Calculated properties

Neutral Vac<sub>Pd</sub> (site 3 of 5) in HfPd<sub>14</sub>Al (P4/mmm) (periodic cell with 32 atoms) was studied in r²SCAN+SOC, where its DOS near E<sub>F</sub> (about ±0.4 eV) equals 0.903 states/eV per atom. BaMgSe2O8 (R-3) was studied in PBEsol, where its electron effective mass m* equals 0.53 mₑ. The (100) surface of Y4Ga2O (I4/mmm) (11.2 Å film) was studied in PBEsol, where its DOS near E<sub>F</sub> (about ±0.2 eV) equals 0.733 states/eV per atom. a (100)-oriented V<sub>7</sub>Pt surface (I4/mmm) (10.5 Å thick) was studied in PBEsol, where its work function φ equals 4.8 eV. F substituting for O in Ra2LaMoO6 (I4/mmm) (1 in 18) was studied in PBEsol, where its DOS near E<sub>F</sub> (about ±0.4 eV) equals 0.457 states/eV per atom. Within PBEsol, the (010) surface of Cu2HgSiS3Se (Cm) (7.8 Å film) is found to have a computed minimum direct band gap of 1.264 eV. Ca<sub>4</sub>Mg<sub>2</sub>As<sub>2</sub>BiSb (Cm) was studied in r²SCAN0 (remark: doubtful: it includes the strain energy of another functional's geometry), where its mixing enthalpy with respect to Cmc21 Ca<sub>2</sub>MgAsSb and Cmc21 Ca<sub>2</sub>MgAsBi equals 0.681 meV atom⁻¹. Within PBEsol, the (11-20) surface of Co2PdNi (P-6m2) (3.8 Å film) is found to have a magnetic moment of 1.2 μB per atom. Within PBEsol+DMFT, MgNi<sub>6</sub>As<sub>4</sub> (P-6m2) is found to have a highest long-lived on-site d-electron moment in the paramagnetic (PM) phase of 0.068 μ_B, a max. d-shell μ<sub>inst</sub> of 1.004 μ_B and a quasi-particle mass in units of the bare band mass of 1.292. Within HLE17, a thin (001)-oriented layer of ScAlN<sub>2</sub> (~8 Å thick ({100} of the parent cubic lattice), outermost Sc replaced by Ga) is found to have an ionization energy of 5.9 eV. Within PBEsol, a (11-20)-oriented ScPt<sub>4</sub>Al<sub>3</sub> surface (R-3m) (10.7 Å thick) is found to have a work function φ of 4.7 eV. Within GW (G0W0 from HSE06), neutral Vac<sub>Cl</sub> (1-fold site) in LiCl<sub>2</sub> (P-1) (periodic cell with 24 atoms) is found to have a computed E<sub>gap</sub> (HOMO-LUMO) of 4.667 eV. Neutral Vac<sub>Pt</sub> (next to 8 Al, 1 Ni and 5 Pt) in IrPt<sub>2</sub>Ni<sub>3</sub>Al<sub>6</sub> (P4mm) (periodic cell with 48 atoms) was studied in r2SCAN (remark: doubtful: a reported test of magnetic order or of stability may not show what is said of it), where its DOS near E<sub>F</sub> (about ±0.4 eV) equals 0.358 states/eV per atom. Within HSE06, the (110) surface of Cs2SrZn2S4 (C2/m) (11.8 Å film) is found to have an ionization energy of 5.5 eV. Within PBEsol, Co<sub>4</sub>Pt<sub>5</sub>Ni<sub>4</sub> (I4/m) is found to have a magnetic moment of 0.9 μB per atom. Within r2SCAN, Hg substituting for Ga in Ta2Fe3Ga (P63/mmc) (1 in 6) is found to have a ΔE<sub>sub</sub> of 2.6 eV. The (101) surface of RhCo (P4/mmm) (10.5 Å film) was studied in WC, where its magnetic moment equals 1.3 μB per atom. A neutral O vacancy (next to 1 Ga, 1 Sb and 1 Ta) in Ga2TaSbO8 (Cmmm) (24-atom cell) was studied in HSE06, where its computed largest energy gap near the Fermi level equals 2.740 eV and its computed E<sub>gap</sub> (HOMO-LUMO) equals 2.740 eV. Within HSE06, a (10-10)-oriented Mg<sub>3</sub>Y<sub>3</sub>IrZn<sub>2</sub> surface (P-62m) (12.3 Å thick) is found to have a computed VBM–CBM gap of 0.0 eV. Within PBEsol, the (110) surface of GdNbO4 (C2/c) (9.6 Å film) is found to have a mean NN distance of 1.947 Å, a slab thickness d between the centres of the outermost atoms of 8.584 Å and a shortest interatomic distance of 1.827 Å. Within PBEsol+DMFT, Mn substituting for Co in CoSnF6 (R-3) (1 in 4) is found to have a highest long-lived on-site d-electron moment in the paramagnetic (PM) phase of 4.903 μ_B and a max. d-shell μ<sub>inst</sub> of 4.912 μ_B. Within PBEsol, neutral Vac<sub>Pd</sub> (site 2 of 3) in Ba<sub>2</sub>Pd<sub>4</sub>InSn<sub>3</sub> (P-4m2) (periodic cell with 30 atoms) is found to have a DOS near E<sub>F</sub> (about ±0.4 eV) of 0.599 states/eV per atom. Sc<sub>3</sub>FeIn<sub>3</sub>Ge<sub>2</sub> (P-62m) was studied in PET-OMat-S (machine-learned potential) (remark: without LO-TO splitting), where its highest Γ-point phonon frequency equals 250 cm^-1. Within r²SCAN+D3(BJ)+SOC, Li substituting for Ag in Ag2SeO4 (Fddd) (1 in 8) is found to have a ΔE<sub>sub</sub> of -3.4 eV. Within GW (G0W0 from r²SCAN), neutral Se<sub>S</sub> (next to 3 Ga) in In<sub>2</sub>Ga<sub>2</sub>SSe<sub>3</sub> (Pm) (periodic cell with 32 atoms) is found to have a computed largest energy gap near the Fermi level of 1.729 eV and a computed E<sub>gap</sub> (HOMO-LUMO) of 1.729 eV. a (101)-oriented Ti<sub>4</sub>FeRh surface (P4/mmm) (8.6 Å thick) was studied in r²SCAN+rVV10, where its work function φ equals 3.4 eV. Within PET-MAD-S 1.6 (machine-learned potential), As substituting for Mo (site 1 of 2) in MoN (P63/mmc) (1 in 16) is found to have a ΔE<sub>sub</sub> of 3.1 eV. Within HSE06, neutral Vac<sub>C</sub> (site 6 of 7) in Si<sub>5</sub>C<sub>7</sub> (Pm) (periodic cell with 24 atoms) is found to have a computed largest energy gap near the Fermi level of 0.413 eV and a computed E<sub>gap</sub> (HOMO-LUMO) of 0.413 eV. Within SevenNet-0 (machine-learned potential), SrZnOTe (P6<sub>3</sub>mc) is found to have a polycrystalline shear modulus in the Voigt-Reuss-Hill approximation of 19.34 GPa, an E<sub>VRH</sub> of 51.12 GPa, an elastic tensor component C<sub>11</sub> of 74.92 GPa, an elastic tensor component C<sub>12</sub> of 38.84 GPa, an elastic tensor component C<sub>13</sub> of 32.88 GPa and an elastic tensor component C<sub>33</sub> of 71.16 GPa. a (001)-oriented SbAlTe<sub>3</sub> surface (P-1) (21.5 Å thick) was studied in SCAN+rVV10 (remark: doubtful: it includes the strain energy of another functional's geometry), where its γ<sub>surf</sub> equals 0.2 J/m². Zr<sub>Pt</sub> in orthorhombic PtSi (Pnma) (6.25% Zr substitution) was studied in TM, where its DOS near E<sub>F</sub> (about ±0.4 eV) equals 0.302 states/eV per atom. Sb<sub>Hf</sub> (next to 6 Se) in a sheet of Hf<sub>3</sub>Zr<sub>2</sub>S<sub>4</sub>Se<sub>6</sub> (substitution level 1/6) was studied in PBEsol, where its work function φ equals 5.8 eV.